* amorphous SiO<sub>2</sub> with 4.1 OH groups/nm², C atom (in a molecule with no bond to the surface; bonded to 3 H and C) of intact adsorbed BuOH, adsorbed at a surface density of 0.69 × 10¹⁴ per cm²: r2SCAN ΔSCF on r2SCAN+rVV10 geometries (remark: not checked against measurements; one small patch, and a learned potential made the glass; the surface is metastable, as it has a lower form) core-level C 1s binding-energy shift (relative to C bonded to 3 H and C in gaseous BuOH) -0.99 eV, initial-state part of the C 1s shift (relative to C bonded to 3 H and C in gaseous BuOH) -0.06 eV, final-state (screening) part of the C 1s shift (relative to C bonded to 3 H and C in gaseous BuOH) -0.93 eV